Compound	System	Method	Remark	Isotropic Sb-121 hyperfine coupling of the atom with the most spin (charge state 0) [MHz]
Sb replacing Si near the interface of a SiO2 overlayer on Si3N4	1.3 Å into the amorphous SiO2 from interface 2, at a site bonded to 1 N + 3 O	HSE06	one site in one model; this method missed its lab check	9011.0